Computed values

YInAl2N4 (yttrium indium aluminum nitride) (Pmmm) was studied in WC, where its theoretical band gap equals 0.84 eV.